{"formula": "inward diffusion of O at the Al-terminated Al3Ta(110) surface", "case": "the most weakly bound atom of an adsorbed layer of 4.3 O atoms/nm² (3 per cell), with the others left on the surface, from its most stable site up to 2.15 Å deep to that 2.15 to 5 Å deep", "xc": "BEEF-vdW on rescaled rev-vdW-DF2 geometries", "remark": "not checked against measurements; not the effective barrier, as the route passes a lower minimum that would trap the atom", "energy of the saddle point relative to the starting site (without zero-point energy) [eV]": 1.10}
{"formula": "elementary step Al(CH3)2* → Al(CH3)* + CH3* over the Al/Co termination of CoAl(110) after deposition of 14.3 Al atoms per nm²", "case": "0.91 nm² surface supercell", "xc": "harmonic transition-state theory on rev-vdW-DF2", "remark": "this method missed its lab check on clean surfaces' barriers; an adsorbed state may be short-lived; no saddle, as the path falls straight to the products", "log10 of the forward rate constant in s⁻¹ (200 °C)": 12.4, "log10 of the forward rate constant in s⁻¹ (300 °C)": 12.4, "log10 of the forward rate constant in s⁻¹ (400 °C)": 12.3}
{"formula": "Ir (iridium)", "sg": "Fm-3m", "case": "(210) face, unreconstructed (110) vicinal", "xc": "LDA on rescaled PBEsol geometries", "remark": "not checked against measurements", "work function [eV]": 5.3, "experimental value": "Ir (fcc, Fm-3m): work function = 5 eV (single crystal, (210) face, field emission)"}
{"formula": "polar Pca2₁ phase of ZrO2 doped with C on 3.12% of anion sites and compensated by vacancies on 3.12% of O sites", "case": "polar–spacer layer exchange pathway, uniform ferroelectric switching in a Zr32C2O60 supercell at zero stress", "xc": "DFT (PBEsol)", "remark": "the same calculation in r2SCAN+rVV10 missed its lab check; real films switch at far lower fields", "intrinsic coercive field from the path's steepest slope (forward) [MV/cm]": 7.6, "intrinsic coercive field from the path's steepest slope (backward) [MV/cm]": 2.5}
{"formula": "zircon (ZrSiO4)", "case": "substitutional P impurity at the Si site (P_Si), charge 0, spin 1/2, about Cs symmetry, nucleus: O with 1 Si at 1.61 Å and 2 Zr at 2.19 to 2.21 Å, 2.21 Å from the atom with the most spin, mean of 2 alike", "xc": "HSE06 hybrid DFT", "remark": "this charge is never the stable one; the sign means little, as η is near 1", "quadrupole coupling eQVzz/h of ¹⁷O [MHz]": -2.71, "field-gradient asymmetry η": 0.93}
{"formula": "ZnO(10-10) (wurtzite, clean surface)", "case": "C atom (in C2H5Zn; bonded to 2 H, C and Zn) of the adsorbed product of the step ZnEt2 → ZnEt* + Et*, coverage = 0.75/nm2", "xc": "r2SCAN+rVV10", "remark": "the product may have lower forms", "bond length C-H [Å]": 1.09, "bond length C-C [Å]": 1.53, "bond length C-Zn [Å]": 1.92, "height above the adsorbate-free surface's top heavy atom [Å]": 2.9}
{"formula": "the aqueous cleavage of the Sc-N bond of ScCl2(H2O)-NHSc(OH)2(H2O) (a cluster model of ScN) by HCl", "case": "3 further explicit waters, etchant at 1 mol/L, its parts already together, a path on which the metal first binds the new group", "xc": "ωB97M-V/C-PCM//B3LYP-D4", "remark": "this method missed its lab check; includes the metal's uptake of water; the metal may hold too few waters; forms with a further bridge, which can be much lower, were left out", "Gibbs energy of the reactant complex relative to the separated reactants (25 °C) [kJ/mol]": -153.8, "Gibbs energy of the first transition state relative to the separated reactants (Sc-Cl forms, 25 °C) [kJ/mol]": -134.0, "Gibbs energy of the intermediate relative to the separated reactants (with the bond whole and a new group other than water on the metal, 25 °C) [kJ/mol]": -190.5, "Gibbs energy of the second transition state relative to the separated reactants (Sc-N breaks and H transfer, 25 °C) [kJ/mol]": -106.8, "Gibbs energy of the product complex relative to the separated reactants (25 °C) [kJ/mol]": -222.9}
{"formula": "zinc-blende GaAs", "sg": "F-43m", "case": "interstitial Si, neutral", "xc": "r2SCAN meta-GGA", "remark": "its structure depends on the supercell's size", "on-site force constant of Si (softest direction) [eV/Å²]": 8.1, "on-site force constant of Si (intermediate direction) [eV/Å²]": 11.8, "on-site force constant of Si (stiffest direction) [eV/Å²]": 15.7}
{"formula": "BAs (boron monoarsenide)", "sg": "F-43m", "case": "relaxed [111] tensile loading at a fixed hydrostatic pressure of 4 GPa, with the pressurized crystal as the stress and strain reference", "xc": "RPBE", "true tensile stress (at 15% tensile strain) [GPa]": 29.2, "true tensile stress (at 17.5% tensile strain) [GPa]": 28.7, "true tensile stress (at 20% tensile strain) [GPa]": 24.8}
{"formula": "amorphous In2O3", "case": "O atom (neighbours In at 2.11 Å (which has 5 O), In at 2.19 Å (6 O), In at 2.31 Å (6 O), In at 2.34 Å (6 O), In at 2.62 Å (6 O); 2.44 Å from the defect) at an O vacancy (charge +2; the missing O was bonded to 3 In; nearest metals In at 2.2 Å, In at 2.3 Å, In at 2.4 Å, In at 3.1 Å and In at 3.2 Å), 1 eV broadening, energy scale calibrated to ZnO's measured peak", "xc": "r2SCAN with half a core hole", "remark": "not checked against measurements; a learned potential made the glass", "peak cross-section of the O K-edge absorption (1st of 3 peaks) [Mb]": 1.30, "peak cross-section of the O K-edge absorption (2nd of 3 peaks) [Mb]": 1.09, "peak cross-section of the O K-edge absorption (3rd of 3 peaks) [Mb]": 0.45}
{"formula": "single Ga-for-Si substitution 0.4 Å under the terminating Sc plane of ScSi(010)", "case": "c < a < b setting", "xc": "rev-vdW-DF2", "remark": "run without spin, though it may be magnetic", "height of Ga above the clean surface's top atoms [Å]": -0.25, "displacement of Ga from the lattice site [Å]": 0.14, "distance from Ga to the nearest Si [Å]": 2.55, "distance from Ga to the nearest Sc [Å]": 2.75, "Bader charge of Ga [e]": -1.07, "largest displacement of a host atom [Å]": 0.04}
{"formula": "an O vacancy with added F near the interface of amorphous La2O3 on amorphous SiO2", "case": "6.1 Å into the amorphous La2O3 from interface 1", "xc": "HSE06 hybrid DFT", "remark": "one site in one model; a metastable level; includes a wider rearrangement of the stack; this method missed its lab check", "transition level above valence band of amorphous La2O3 (+2/+1) [eV]": 0.88}
{"formula": "gaseous In(allyl)2", "case": "name: bis(allyl)indium", "xc": "G0W0@ωB97X-D3(BJ)//ωB97X-D3(BJ)", "remark": "not checked against measurements", "binding energy of occupied level 13 (counted from the highest, with levels of like energy grouped) [eV]": 15.8, "binding energy of occupied level 14 (counted from the highest, with levels of like energy grouped) [eV]": 18.3, "binding energy of occupied level 15 (counted from the highest, with levels of like energy grouped) [eV]": 21.4, "binding energy of occupied level 16 (counted from the highest, with levels of like energy grouped) [eV]": 23.8, "binding energy of occupied level 17 (counted from the highest, with levels of like energy grouped) [eV]": 23.8, "binding energy of occupied level 18 (counted from the highest, with levels of like energy grouped) [eV]": 24.7}
{"formula": "adsorbed SiCl on tetragonal WSi2(112) (Si termination, 14.5 O/nm² preadsorbed)", "case": "1.24 nm² surface supercell", "xc": "RPBE//rev-vdW-DF2", "remark": "the same calculation in rev-vdW-DF2 missed its lab check on clean surfaces; the surface itself rearranges; the layer rearranges into a higher form than its reference, and a lower one may exist; the layer has a lower arrangement that the search missed; may include a further rebuilding of the surface", "formation energy (against SiH4(g), HCl(g) and H2(g)) [eV]": 0.45, "change in adsorption energy from the clean surface (positive if weaker) [eV]": 1.09}
{"formula": "Cu (copper)", "sg": "Fm-3m", "case": "random distribution of Mg on the Cu sublattice, 12.0 defects per 100 lattice sites", "xc": "DFT (PBEsol)", "typical distance from Mg to the nearest Mg [Å]": 2.78, "typical distance from Mg to the nearest Cu [Å]": 2.54, "typical distance from Cu to the nearest Cu [Å]": 2.48}
{"formula": "SnF4(001) facet", "case": "ligand transfer F* + Hhfac → hfac* + HF, which hands hfac to a top Sn atom (originally bonded to 6 F), surface unit cell of 1.65 nm²", "xc": "r2SCAN+rVV10", "remark": "this method missed its lab check on barriers; a higher saddle may lie on the way; a more strongly bound state lies off this path", "overall barrier (largest rise from any state to a later one, desorption included) [eV]": 0.68}
{"formula": "Mo/o-Hf0.5Zr0.5O2/Mo stack in short circuit ((001)-oriented Pca2_1 film, (110)-oriented metal)", "case": "8 cation planes thick, ordered alloy, bcc Mo strained to fit the film, abrupt single-domain model, polarization counted from cubic fluorite, with Zn in place of all the outermost cations and 1 O removed for each outermost cation at its top interface, polarized away from the top interface, planes counted from the interface that the polarization points away from", "xc": "r2SCAN+rVV10", "remark": "not checked against measurements", "density of states at the Fermi level in cation plane 7 [per eV per cation]": 0.0075, "density of states at the Fermi level in cation plane 8 [per eV per cation]": 0.16}
{"formula": "a single Ti adatom at an A step (with a square microfacet) of Ag(111)", "xc": "r2SCAN+rVV10", "remark": "this method missed its lab check on metal adatoms; the adatom is metastable, as it's lower once it enters or rearranges the surface", "adsorption energy at the step's foot, from the free atom (negative if bound) [eV]": -3.341}
{"formula": "SiO2 (amorphous, surface OH: 4.1 nm⁻²)", "case": "band of the O-H stretch of weakly hydrogen-bonded OH bonded to Si (one mode per cell) at the reacting site before the step O-H* + (O)2Hf(C5H5)(NMe2)* → (O)3Hf(C5H5)* + HNMe2 (earlier: HfCp(NMe2)3 binds at O-H and loses NMe2 as HNMe2, then the grafted group loses NMe2 as HNMe2 to another O-H), 1.5 nm² supercell", "xc": "r2SCAN+rVV10", "remark": "one small patch, and a learned potential made the glass", "mean length of the stretching bonds [Å]": 0.965, "Cartesian force constant between the bond's two atoms (along the bond) [eV/Å²]": 48.3, "hydrogen-bond length from H to O [Å]": 2.50}
{"formula": "polar orthorhombic (Pca21) HfO2 with La on 12.5% of the cation sites and F on 6.25% of the anion sites", "case": "stress-free, one quasi-random Hf28La4O60F4 cell", "xc": "r2SCAN+rVV10", "remark": "not checked against measurements", "mean optical permittivity": 4.57}
{"formula": "Rh in place of one Ti atom 1.3 Å below the Si-terminated C49-TiSi2(021) surface", "case": "axes a < c < b", "xc": "r2SCAN+rVV10 on rescaled rev-vdW-DF2 geometries", "remark": "the same calculation in rev-vdW-DF2 missed its lab check on pure metals; the real surface would probably be partly covered by its own adatoms", "substitution energy (Rh taken from solid Rh, Ti returned to solid Ti) [eV]": 1.14, "segregation energy (from the like site 4.5 Å deep, negative if this site is favored) [eV]": -0.73}
{"formula": "β-trisilicon tetranitride", "case": "Zn interstitial defect (Zn_i), uncharged defects at 1E20/cm3, mean over crystal directions", "xc": "HSE06 (partly with r2SCAN force constants) + T-matrix and Boltzmann transport", "remark": "the same calculation in r2SCAN missed its lab check; this method makes the pure crystal's conductivity far too high; rough, as an atom is too loosely held to be harmonic", "lattice thermal conductivity at 200 K [W/(m K)]": 170, "lattice thermal conductivity at 400 K [W/(m K)]": 89.0, "lattice thermal conductivity at 600 K [W/(m K)]": 60.5}
{"formula": "Ga2O3 with an amorphous structure", "case": "Ga atom (bonded to 5 O at 1.88 to 2.25 Å), pristine structure from quench run 8", "xc": "r2SCAN with semicore states", "remark": "such values missed their lab check; a learned potential made the glass", "quadrupole coupling C_Q of ⁷¹Ga [MHz]": 24.2}
{"formula": "amorphous In-Zn oxide (In:Zn = 1:2)", "case": "O atom (bonded to 1 In and 4 Zn; 2.44 Å from the defect) at interstitial H (charge +1; as a hydroxyl; nearest metals Zn at 2.4 Å, Zn at 2.5 Å, Zn at 2.6 Å, Zn at 2.7 Å and In at 2.7 Å)", "xc": "LAK on r2SCAN geometries", "remark": "such values missed their lab check; a learned potential made the glass", "quadrupole coupling C_Q of ¹⁷O [MHz]": 2.38}
{"formula": "an antiparallel bilayer of MoGe2N4 in AbBcBbA AcCbCcA stacking", "case": "sites lettered from the bottom, anions in capitals", "xc": "r2SCAN+rVV10", "remark": "not checked against measurements", "energy relative to AbBcBbA BaAcAaB stacking [meV per unit cell]": 103.62, "interlayer spacing between the facing atomic planes [Å]": 3.411}
{"formula": "the reaction MoOCl4* → MoOCl3* + Cl* on Mo(321) precovered with 7.2 CO per nm²", "case": "1.11 nm² cell", "xc": "harmonic transition-state theory on optB88-vdW//rev-vdW-DF2", "remark": "the same calculation in rev-vdW-DF2 missed its lab check on clean surfaces' barriers; the layer rearranges into a higher form than its reference, and a lower one may exist; it may split as it lands; may be too fast, as any rise to the separated fragments isn't counted", "log10 of the forward rate constant in s⁻¹ (200 °C)": 8.9, "log10 of the forward rate constant in s⁻¹ (300 °C)": 9.6, "log10 of the forward rate constant in s⁻¹ (400 °C)": 10.1}
{"formula": "the aqueous cleavage of the Si-O bond of Si(OH)2F-OSiH3 (a cluster model of SiO2) by water", "case": "1 further explicit water, in pure water, associative path", "xc": "ωB97M-V/SMD//B3LYP-D4", "remark": "this method missed its lab check; the change with temperature is unreliable", "Gibbs energy barrier at 80 °C (largest rise from the reactants or any minimum reached first) [kJ/mol]": 90.4, "log10 of the Eyring rate per bond in s⁻¹ (80 °C, in pure water)": -0.5, "Gibbs energy barrier at 160 °C (largest rise from the reactants or any minimum reached first) [kJ/mol]": 104.6, "log10 of the Eyring rate per bond in s⁻¹ (160 °C, in pure water)": 0.3}
{"formula": "h-BN", "sg": "P63/mmc", "case": "O on N's site next to interstitial H, at the measured lattice, charge +1, spin 1/2, about Cs symmetry, nucleus: N with 3 B at 1.44 to 1.46 Å, 2.16 Å from the atom with the most spin, mean of 2 alike", "xc": "HSE06 hybrid DFT", "principal ¹⁴N hyperfine value (smallest in size) [MHz]": 4.46, "principal ¹⁴N hyperfine value (middle in size) [MHz]": 4.95, "principal ¹⁴N hyperfine value (largest in size) [MHz]": 27.9, "core-polarization part of the isotropic ¹⁴N hyperfine coupling [MHz]": -7.53}
{"formula": "aqueous [Pt(C2H8N2)(OH)(H2O)]⁺", "case": "square planar, singlet, ligand bound by 2 amine N; ligand, in any protonation state: ethylenediamine", "xc": "B3LYP-D4/C-PCM with no outer waters", "shortest bond length from Pt to the ligand's amine N [Å]": 2.030, "longest bond length from Pt to the ligand's amine N [Å]": 2.078, "bond length from Pt to hydroxide [Å]": 2.016, "bond length from Pt to water [Å]": 2.101}
{"formula": "hydroxylated monoclinic ZrO2(-111) surface (4.5 bridging OH/nm²)", "case": "C atom (bonded to N and 3 C; one of 2 alike) of intact adsorbed SiH2(NHtBu)2, coverage = 0.75/nm2", "xc": "PBEsol ΔSCF on r2SCAN+rVV10 geometries", "remark": "not checked against measurements; a bond of the surface opens", "core-level C 1s binding-energy shift (relative to C bonded to N and 3 C in gaseous SiH2(NHtBu)2) [eV]": -0.78}
{"formula": "gaseous ScCp2(SH)", "case": "name: bis(cyclopentadienyl)(sulfanyl)scandium", "xc": "binary-encounter-Bethe (BEB) theory on Hartree-Fock orbitals with an ωB97M-V threshold", "remark": "not checked against measurements", "electron-impact ionization rate coefficient (Maxwellian electrons, kT = 2 eV) [m³/s]": 1.4e-15, "electron-impact ionization rate coefficient (Maxwellian electrons, kT = 3 eV) [m³/s]": 8.9e-15, "electron-impact ionization rate coefficient (Maxwellian electrons, kT = 5 eV) [m³/s]": 4.8e-14, "electron-impact ionization rate coefficient (Maxwellian electrons, kT = 10 eV) [m³/s]": 2.2e-13}
{"formula": "O vacancy near the interface of SiO2 with the polar basal-plane faces of 4H-SiC, model 3", "case": "in a-SiO2 2.7 Å from interface 1, the Si-face 4H-SiC(0001)/a-SiO2 interface, site bound to 2 Si", "xc": "r2SCAN meta-GGA", "remark": "one site in one model; a metastable level in HSE06; the same calculation in HSE06 missed its lab check", "transition level above valence band of 4H-SiC (+2/+1) [eV]": 0.67}